At the HSE12s level, the (101) surface of Sr3Co2O4Cl2 in I4/mmm (3.8 Å film) shows a largest spin moment on one atom of 2.610 μB.

At the HSE level, K2Cu4Nb2TeSe7 in P1 (middle pair) shows a theoretical widest gap near the Fermi level of 2.236 eV, a theoretical gap between filled and empty levels of 2.236 eV and an interaction energy of the pair (negative for attraction) of -0.027 eV.

According to GGA-PBEsol, a neutral mercury vacancy in a sheet of HgI2 (24-atom cell, Hg-rich) has a defect formation energy of 1.41 eV.

According to GGA-PBEsol, Pb substituting for Ag in Ag3VS3Se in R3m (1 in 12) has a substitution energy of 0.20 eV.

At the r²SCAN level, the (100) surface of MgCu2SiS4 in I-42m (13.4 Å film) shows an electron affinity of 4.37 eV.

According to HSE, a neutral antimony vacancy (site 2 of 2) in tetragonal Sr8BiSb5 in I-4 (28-atom cell) has a density of states within about 0.4 eV of the Fermi level of 0.362 states/eV per atom.

At the r²SCAN level, monoclinic Ga2Ti2O7(010) in P21/c (9.8 Å film) shows a surface energy of 0.99 J/m2.

According to DFT-LDA, a neutral native potassium interstitial in tetragonal RbKMgH4 in I4mm (63-atom cell, from the pure elements) (remark: doubtful: it includes the strain energy of another functional's geometry) has a defect formation energy of 2.04 eV.

At the r2SCAN+SOC level, P substituting for S (next to 6 Y) in SrY2S3 in P-3m1 (1 in 12) shows a substitution energy of 0.37 eV.

According to r²SCAN, a zinc substitutional on copper (site 1 of 2) in monoclinic Cu2NiSnO4 in P2/m (1 in 8) has a lattice constant a of 5.346 Å, a lattice constant b of 3.165 Å, a lattice constant c of 6.068 Å, a mean distance from the doped site to its 2 nearest neighbours of 1.863 Å and a change in volume per atom of 1.115 %.

According to HSE, monoclinic K2CdSbH(010) in P21/m (7.2 Å film) has a distance between the film's outermost nuclei of 5.904 Å and a shortest distance between two atoms of 1.837 Å.

At the r²SCAN level, monoclinic ZnAl3(010) in C2/m (5.6 Å film) shows a work function of 4.35 eV.

According to r2SCAN+rVV10, a tantalum substitutional on tin in rock salt SnSe in Fm-3m (1 in 16) (remark: doubtful) has a substitution energy of 1.83 eV.

At the HSE level, a selenium substitutional on oxygen (site 1 of 2) in rhombohedral La3LuO6 in R-3 (1 in 24) shows a lattice constant a of 10.10 Å, a lattice constant c of 11.86 Å, a mean distance from the doped site to its 4 nearest neighbours of 2.923 Å and a change in volume per atom of 1.388 %.

At the GGA-PBEsol level, a neutral gold vacancy in tetragonal BaMgAu2Ga in I-4m2 (25-atom cell) shows a density of states within about 0.4 eV of the Fermi level of 0.544 states/eV per atom.

According to r²SCAN, rhombohedral BaSrPtGe in R3m has a lattice constant a of 4.440 Å, a lattice constant c of 25.62 Å, a density of 5.611 g/cm³, a mean distance to the nearest neighbour of 2.920 Å and a shortest distance between two atoms of 2.564 Å.